According to r2SCAN+rVV10, tetrakis(dimethylamido)hafnium adsorbed on a full inhibitor layer of aniline (bound by aniline → C6H6N* + H*; 1.4 per nm²) on SiO2 (amorphous, dried, strained exposed Si, 1.4 free OH/nm²) (lateral cell area: 1.45 nm²) (remark: one patch of a glass that a learned potential made; the slab has a lower form) has a shortest distance from the molecule's Hf to the surface's O of 2.27 angstrom, a shortest distance from the molecule's N to the surface's Si of 1.85 angstrom, a z-position of the precursor Hf relative to the top heavy atom of the undisturbed layer of -0.2 angstrom and a sum of the Bader net atomic charges over the adsorbed molecule of 0.04 e.
At the r2SCAN+rVV10 level, trichloro(cyclopentadienyl)hafnium adsorbed on disordered RuO2 layer on Ru(0001), with 3.8 OH per nm² (a model of ruthenium's native oxide) (lateral cell area: 1.57 nm²) (remark: a structure isn't fully relaxed; includes a change of the surface's moments; one patch of a glass that a learned potential made) shows a shortest distance from the molecule's Hf to the surface's O of 2.07 angstrom, a shortest distance from the molecule's Cl to the surface's Ru of 2.40 angstrom, a shortest distance from the molecule's Cl to the surface's H of 2.11 angstrom, a maximum adsorption-induced Hf–Cl bond stretching in the molecule of 12 % and a sum of the Bader net atomic charges over the adsorbed molecule of 0.22 e.
According to r2SCAN+rVV10, tetrakis(dimethylamido)hafnium adsorbed on hydroxylated hexagonal La2O3(0001), with 10.0 OH per nm² (1.20 nm² cell) (remark: includes a rearrangement of the surface; the slab has a lower form; the surface has many forms, and lower ones may exist) has a shortest distance from the molecule's Hf to the surface's O of 2.21 angstrom, a shortest distance from the molecule's N to the surface's La of 2.83 angstrom, a shortest distance from the molecule's N to the surface's H of 1.92 angstrom, a maximum adsorption-induced Hf–N bond stretching in the molecule of 11 % and a sum of the Bader net atomic charges over the adsorbed molecule of -0.08 e.
At the r2SCAN+rVV10 level, tetrakis(tert-butoxo)hafnium adsorbed on O-terminated TiN(111) with 1 ML O on the sites of the next N layer and H on 1/3 of the O atoms (lateral cell area: 1.62 nm²) (remark: a lower, reacted state exists) shows a shortest distance from the molecule's Hf to the surface's O of 2.33 angstrom, a shortest distance from the molecule's O to the surface's H of 1.48 angstrom, a maximum adsorption-induced Hf–O bond stretching in the molecule of 5 % and a sum of the Bader net atomic charges over the adsorbed molecule of 0.12 e.